Computed values

Calculations on the gas-phase Cl-loss channel [SiCl₂I₂]⁺ → [SiClI₂]⁺ + Cl with ωB97M-V//ωB97X-D3(BJ) (remark: not checked against measurements) yield a ΔE of dissociation at 0 K of 2.39 eV.
Calculations on intermetallic CsHg₂ [Imma, orthorhombic] (r2SCAN structure, axes a < b < c) with DFT (r2SCAN) yield a Fermi velocity averaged over the Fermi surface of 4.49 ×10⁵ m/s.
Calculations on gaseous Ir(Me-amd)(C2H4)2 (name: (N,N'-dimethylacetamidinato)bis(ethylene)iridium) with ωB97M-V//ωB97X-D3(BJ) (remark: not checked against measurements) yield a vertical ionization energy of 6.88 eV, an adiabatic ionization energy (AIE) of 6.57 eV and an adiabatic electron affinity of 0.01 eV.
With r2SCAN+rVV10//rev-vdW-DF2, we obtain for the CN-covered Mo/N-terminated β-Mo₂N(001) surface (1.08 nm² cell) (remark: not checked against measurements) a Ē_f per adsorbate (θ = 0.9 nm⁻², zero of energy: CH₄(g), NH₃(g), H₂(g)) of 1.30 eV, a Ē_f per adsorbate (θ = 1.9 nm⁻², zero of energy: CH₄(g), NH₃(g), H₂(g)) of 1.34 eV, a Ē_f per adsorbate (θ = 3.7 nm⁻², zero of energy: CH₄(g), NH₃(g), H₂(g)) of 1.40 eV, a Ē_f per adsorbate (θ = 5.6 nm⁻², zero of energy: CH₄(g), NH₃(g), H₂(g)) of 1.65 eV, a Ē_f per adsorbate (θ = 7.4 nm⁻², zero of energy: CH₄(g), NH₃(g), H₂(g)) of 2.04 eV and a Ē_f per adsorbate (θ = 8.3 nm⁻², zero of energy: CH₄(g), NH₃(g), H₂(g)) of 2.22 eV.
With PBE0-D3(BJ)//ωB97X-D3(BJ), we obtain for the gas-phase DEA reaction C₂F₅COF + e⁻ → CF₂CF₂CFO + F⁻ (parent molecule: pentafluoropropionyl fluoride) (remark: not checked against measurements) a 0 K thermochemical limit for the reaction of 1.90 eV.
Calculations on the reaction cyclo[CH2CH2CH2CHCHCH]* → chd* + H* on Si-terminated tetragonal WSi2(112) (chd: 1,3-cyclohexadiene) with RPBE//rev-vdW-DF2 (remark: not checked against measurements) yield a reaction energy with each species adsorbed separately of -0.29 eV.
With ωB97M-V//r2SCAN+rVV10, we obtain for ethylene glycol adsorbed on hydroxylated α-Al2O3(0001), with 15.3 bridging OH per nm² (coverage 0.73 per nm², intact) (remark: not checked against measurements) a binding energy to the surface (negative if bound) of -0.98 eV.
Calculations on migration of the O interstitial in carbon [Fd-3m, cubic] (path: the lowest for long-range travel, charge 0) with DFT (PBEsol) (remark: the same calculation in r2SCAN missed its lab check) yield a ΔP_min, lowest principal value of the transition-state elastic dipole tensor less the orientational average of the ground-state one (P > 0 for expansion) of -17.6 eV, a middle eigenvalue of ΔP = P_saddle − ⟨P_ground state⟩, with ⟨ ⟩ the average over orientations (positive for lattice expansion) of -13.0 eV and a maximum eigenvalue of the elastic dipole difference P_saddle − ⟨P_gs⟩, with ⟨ ⟩ the average over orientations (positive = expansive) of 30.7 eV.